DFT results

Crystal, Symmetry, Functional, Remark, Highest Γ-point phonon frequency [cm-1]
HgSn4S5, R-3m, MACE-MPA-0 (machine-learned potential), without LO-TO splitting, 217
trigonal Ba1 Ca1 Cu2 Si2, P-3m1, PBEsol, without LO-TO splitting, 307